[RPBE] F at the fcc Cu Σ9 (114)[1-10] symmetric tilt GB, Γ = 1/1.08 atoms/nm² (remark: only its sign in r2SCAN was checked against measurements): ΔW_sep per solute atom (Rice-Wang), as-cleaved solute site, negative for embrittlement = -1.85 eV
[RPBE] cubic PtAl2 (space group Fm-3m), fluorite structure, uniaxial tension along [221], all other stress components relaxed (remark: not checked against measurements; in r2SCAN an instability sets in before the peak): engineering tensile strain at peak stress = 27.5 %